Calculated properties

Calculations on CrF3O3RbV (space group P21/m, #11) with r²SCAN+U yield a formation energy per atom of -2.74 eV per atom.
With r²SCAN+rVV10, we obtain for Cu$_4$Pr$_3$Ba (space group Pmmm) a density of 6.37 g/cm³, a ΔE vs. competing phases of 57 meV/atom and an electronic density of states at the Fermi level N(E$_F$) of 0.99 per eV per atom.